Calculations on Mo(CO)6* dissociation into Mo(CO)5* and CO* on H-precovered Mo(110) (11.4 H/nm²) (surface cell area 1.75 nm²) with harmonic transition-state theory on rev-vdW-DF2 (remark: this method missed its lab check on clean surfaces' barriers; may be too fast, as any rise to the separated fragments isn't counted) yield a base-10 logarithm of the forward reaction rate constant in s⁻¹ at 200 °C of 12.5, a base-10 logarithm of the forward reaction rate constant in s⁻¹ at 300 °C of 12.6, a base-10 logarithm of the forward reaction rate constant in s⁻¹ at 400 °C of 12.7 and a log10(sr) at 300 °C, with sr the reactive sticking coefficient without blocking by the layer of 0.0.

With harmonic transition-state theory on rev-vdW-DF2, we obtain for the conversion of adsorbed CH3CH2OH and adsorbed chlorine into adsorbed CH3CH2O and adsorbed HCl on Rh(111) (remark: this method missed its lab check on barriers; a lower path, on which other bonds change too, may exist) a log₁₀(k1/s⁻¹), forward step, per site with θ = 1 for each adsorbed reactant, T = 200 °C of -2.3, a log₁₀(k1/s⁻¹), forward step, per site with θ = 1 for each adsorbed reactant, T = 300 °C of 0.6, a log₁₀(k1/s⁻¹), forward step, per site with θ = 1 for each adsorbed reactant, T = 400 °C of 2.6 and a 300 °C reverse rate constant per site at unit coverages, log10(k/s⁻¹) of 9.5.

With harmonic transition-state theory on RPBE//rev-vdW-DF2, we obtain for the reaction Ru(Me-amd)2* + O* → Ru(Me-amd)* + CH3NC(CH3)(O)NCH3* on Ru(10-15) (Me-amd: N,N'-dimethylacetamidinate) (remark: the saddle is only one stage's, and another may be higher; the barrier may be too low, as DFT didn't follow the whole path; the barrier may be far too high, as the path may not begin at the reactant's lowest pose; DFT didn't follow the whole path) a log₁₀(k1/s⁻¹), forward step, per site with θ = 1 for each adsorbed reactant, T = 200 °C of -10.8, a log₁₀(k1/s⁻¹), forward step, per site with θ = 1 for each adsorbed reactant, T = 300 °C of -6.8, a log₁₀(k1/s⁻¹), forward step, per site with θ = 1 for each adsorbed reactant, T = 400 °C of -3.9 and a 300 °C reverse rate constant per site at unit coverages, log10(k/s⁻¹) of 6.7.

Calculations on Ta(NH3)Cl* → Ta(NH3)* + Cl* on the N-terminated ε-TaN(10-11) surface with harmonic transition-state theory on rev-vdW-DF2 (remark: this method missed its lab check on barriers) yield a base-10 logarithm of the forward reaction rate constant in s⁻¹ at 200 °C of 6.4, a base-10 logarithm of the forward reaction rate constant in s⁻¹ at 300 °C of 7.5, a base-10 logarithm of the forward reaction rate constant in s⁻¹ at 400 °C of 8.2 and a 300 °C reverse rate constant per site at unit coverages, log10(k/s⁻¹) of 8.1.

Calculations on Ir–CF3C(O)CC(CF3)O bond cleavage in adsorbed Ir(CF3C(O)CC(CF3)O) on Ir(211), with both fragments staying adsorbed with harmonic transition-state theory on RPBE//rev-vdW-DF2 (remark: the barrier may be too low, as DFT didn't follow the whole path) yield a base-10 logarithm of the forward reaction rate constant in s⁻¹ at 200 °C of 1.4, a base-10 logarithm of the forward reaction rate constant in s⁻¹ at 300 °C of 3.4, a base-10 logarithm of the forward reaction rate constant in s⁻¹ at 400 °C of 4.9 and a 300 °C reverse rate constant per site at unit coverages, log10(k/s⁻¹) of 1.7.

With harmonic transition-state theory on rev-vdW-DF2, we obtain for the reaction C2H5* → CH3CH* + H* on Ni/Si-terminated NiSi(111) (remark: this method missed its lab check on barriers; the barrier may be too low, as DFT didn't follow the whole path) a base-10 logarithm of the forward reaction rate constant in s⁻¹ at 200 °C of -0.4, a base-10 logarithm of the forward reaction rate constant in s⁻¹ at 300 °C of 1.9, a base-10 logarithm of the forward reaction rate constant in s⁻¹ at 400 °C of 3.5 and a 300 °C reverse rate constant per site at unit coverages, log10(k/s⁻¹) of 2.7.

With harmonic transition-state theory on rev-vdW-DF2, we obtain for the reaction RuF* → Ru* + F* on Ru/Si-terminated CsCl-type RuSi(110) (remark: this method missed its lab check on barriers) a base-10 logarithm of the forward reaction rate constant in s⁻¹ at 200 °C of 4.2, a base-10 logarithm of the forward reaction rate constant in s⁻¹ at 300 °C of 5.6, a base-10 logarithm of the forward reaction rate constant in s⁻¹ at 400 °C of 6.6 and a 300 °C reverse rate constant per site at unit coverages, log10(k/s⁻¹) of 7.2.

With harmonic transition-state theory on r2SCAN+rVV10//rev-vdW-DF2, we obtain for the reaction SiH3SiH2SiH2* → SiH3SiH2* + SiH2* on Si-terminated hexagonal MoSi2(10-11) (remark: the same calculation in rev-vdW-DF2 missed its lab check on barriers; a bond is so stretched that an adsorbate may be little more than its pieces; the saddle has no imaginary mode on a rigid slab; a lower path, on which other bonds change too, may exist; the barrier may be far too high, as the path may not begin at the reactant's lowest pose) a base-10 logarithm of the forward reaction rate constant in s⁻¹ at 200 °C of 5.7, a base-10 logarithm of the forward reaction rate constant in s⁻¹ at 300 °C of 7.1, a base-10 logarithm of the forward reaction rate constant in s⁻¹ at 400 °C of 8.0 and a 300 °C reverse rate constant per site at unit coverages, log10(k/s⁻¹) of 1.2.

Calculations on CHCCHC* → 2 CHC* on Cu(111) with harmonic transition-state theory on optB88-vdW//rev-vdW-DF2 (remark: the same calculation in rev-vdW-DF2 missed its lab check on barriers) yield a base-10 logarithm of the forward reaction rate constant in s⁻¹ at 200 °C of 4.1, a base-10 logarithm of the forward reaction rate constant in s⁻¹ at 300 °C of 5.9, a base-10 logarithm of the forward reaction rate constant in s⁻¹ at 400 °C of 7.1 and a 300 °C reverse rate constant per site at unit coverages, log10(k/s⁻¹) of 6.8.

With harmonic transition-state theory on r2SCAN+rVV10//rev-vdW-DF2, we obtain for CH2(ads) → CH(ads) + H(ads) on CoSi2(111) (Si termination, Si precoverage 16.1 nm⁻²) (surface cell area 1.12 nm²) (remark: the same calculation in rev-vdW-DF2 missed its lab check on clean surfaces' barriers) a base-10 logarithm of the forward reaction rate constant in s⁻¹ at 200 °C of -4.5, a base-10 logarithm of the forward reaction rate constant in s⁻¹ at 300 °C of -1.4, a base-10 logarithm of the forward reaction rate constant in s⁻¹ at 400 °C of 0.8 and a 300 °C reverse rate constant per site at unit coverages, log10(k/s⁻¹) of 2.4.

With harmonic transition-state theory on rev-vdW-DF2, we obtain for the reaction Co(CH2CHCH2)* → Co* + CH2CHCH2* on Al/Co-terminated CoAl(110) (remark: this method missed its lab check on barriers; the program warned about an electronic state; the saddle has no imaginary mode on a rigid slab) a base-10 logarithm of the forward reaction rate constant in s⁻¹ at 200 °C of 5.4, a base-10 logarithm of the forward reaction rate constant in s⁻¹ at 300 °C of 6.5, a base-10 logarithm of the forward reaction rate constant in s⁻¹ at 400 °C of 7.3 and a 300 °C reverse rate constant per site at unit coverages, log10(k/s⁻¹) of 6.5.

Calculations on the reaction W(C6H6)* → W(cyclo[CCHCHCHCHCH])* + H* on Si-terminated tetragonal WSi2(112) with harmonic transition-state theory on rev-vdW-DF2 (remark: this method missed its lab check on barriers) yield a base-10 logarithm of the forward reaction rate constant in s⁻¹ at 200 °C of -4.2, a base-10 logarithm of the forward reaction rate constant in s⁻¹ at 300 °C of -1.1, a base-10 logarithm of the forward reaction rate constant in s⁻¹ at 400 °C of 1.0 and a 300 °C reverse rate constant per site at unit coverages, log10(k/s⁻¹) of -3.9.